Ag2Al in P4/nmm, tetragonal, (1 0 1) surface, t_film = 11.1 Å / DFT (PBEsol) / D(E) averaged from about 0.2 eV below to about 0.2 eV above E_F 0.353 states/eV per atom
Zr2PdGe2 in P4/mbm, tetragonal / DFT (PBEsol) / Voigt–Reuss–Hill shear modulus 79.54 GPa / E_VRH 203.1 GPa / elastic tensor component C11 234.5 GPa / elastic tensor component C12 103.9 GPa / elastic tensor component C13 117.4 GPa / elastic tensor component C33 217.9 GPa
Sn2Si4GeC in Pm, monoclinic / r2SCAN meta-GGA / E_f 0.32 eV/atom
WPt4Cu3 in I4/mmm, tetragonal, (1 0 0) surface, t_film = 5.8 Å / HSE06 hybrid DFT / E_vac − E_F 5.13 eV
La4Ir2Rh in C2/m, (110) surface, 12.2 Å film / HSE12s / calculated VBM–CBM gap 0.00 eV
Cu4MnSe4 in I-42m / DFT-LDA / calculated VBM–CBM gap 0.00 eV
CuAgBiO4 in P-1, triclinic / DFT-LDA / magnetic moment 0.00 μB/atom
cubic SrTiO3 in Pm-3m, Si substituting for O, 1 in 24 / r2SCAN meta-GGA / ΔE_sub 11.82 eV